{"formula": "SrGeF", "case": "(11-20) slab, ca. 8 Å thick, in the ordered crystal's own setting, outermost Ge sites occupied by Pb", "xc": "BLYP", "calculated band gap [eV]": 0.34}
{"formula": "Ti2V2GeSi", "sg": "#99", "case": "neutral Ge vacancy, periodic cell with 24 atoms", "xc": "PBEsol", "N(E) within ~0.4 eV of E_F [states/eV per atom]": 0.778}
{"formula": "Pb7S6Te", "sg": "#166", "case": "Te-site As, sublattice concentration 1/4", "xc": "SevenNet-l3i5 (machine-learned potential)", "substitution energy E_sub [eV]": 0.71}
{"formula": "CdZn5S5Se", "sg": "#146", "xc": "HSE06", "lattice constant a [Å]": 6.787, "unit cell dimension c [Å]": 19.26}